Calculated properties

Crystal; Space group; Functional; Remark; E_mix (ref. HfTiS₂Se₂ and HfSnS₂Se₂, both P2/m) [meV/atom]
Hf₂TiSnS₄Se₄; C2/m, #12; PET-MAD-S 1.6 (machine-learned potential); doubtful: it includes the strain energy of another functional's geometry; 7.250